| compound | symmetry | system | theory | remark | result |
|---|---|---|---|---|---|
| CsCo3O6 | C2/m | (010) surface, film 8.4 angstroms in thickness | r²SCAN+rVV10 | - | largest on-site spin moment 2.056 μ_B |
| H2MnOCl2 | Pnma | (100) surface, film 13.3 angstroms in thickness | HSE12 | - | largest on-site spin moment 4.613 μ_B |
| RbCrCl3 | C2/c | (110) surface, 12.0 Å film | EV93 | not the ground state | largest on-site spin moment 3.693 μ_B |
| BaAu2VSe4 | I222 | (010) surface, 7.8 Å film | HSE06 | - | largest on-site spin moment 1.242 μ_B |
| β-CuB4O7 | - | - | SOGGA | - | largest on-site spin moment 0.649 μ_B |
| K2IrBr6 | C2/m | neutral K vacancy, 36-atom cell | HSE06 | - | largest on-site spin moment 0.820 μ_B |
| double perovskite Ca2FeOsO6 | P21/c | (010) surface, 11.0 Å film | HISS | - | largest on-site spin moment 4.207 μ_B |
| MgMn2Cl6 | C2/m | neutral V_Cl center (next to 2 Mg and 1 Mn), 36-atom simulation cell | HSE06 | not the ground state | largest on-site spin moment 4.608 μ_B |
| beta-BiTaO4 | - | Cr_Bi center (site 1 of 2), 1/4 substitution | r²SCAN+rVV10 | doubtful: differences from other cells or methods may come from unequal k-meshes, smearings or other settings | largest on-site spin moment 2.575 μ_B |
| Ta2VO6 | P-31m | - | PBEsol+SOC | - | largest on-site spin moment 2.454 μ_B; maximum absolute m_orb over all atomic sites 0.078 μ_B |
| Ho2CF2 | P-3m1 | - | PBEsol | - | largest on-site spin moment 3.780 μ_B |
| Pb3TiO5 | P21 | Li_Pb center (site 2 of 3), 1/12 substitution | PBEsol | doubtful: the result may have an error that comes from the set-up or the analysis | largest on-site spin moment 0.162 μ_B |
| Cs2NaTiF6 | Fm-3m | (110) surface, film 6.2 angstroms in thickness | r²SCAN | - | largest on-site spin moment 0.755 μ_B |
| Li2MnI5 | Cm | - | r²SCAN+rVV10 | - | largest on-site spin moment 4.081 μ_B |
| Ba2OsInO6 | Fm-3m | - | optB86b-vdW | not the ground state | largest on-site spin moment 1.962 μ_B |
| BaV2F6 | P-31m | (11-20) surface, film 5.5 angstroms in thickness | HISS | not the ground state | largest on-site spin moment 2.354 μ_B |